First-principles data

Compound; Space group; expt.; Method; Density [g/cm³]; Energy above competing phases [meV/atom]; Cohesive energy [eV/atom]
Li2PdBr6; P-31m; -; r2SCAN+rVV10; 4.38; -20; 2.79
Na2BaSnS4; I-42d, No. 122; density = 3.498 g/cm³ (tetragonal, single crystal, calculated from X-ray cell); r2SCAN; 3.48; -22; 3.81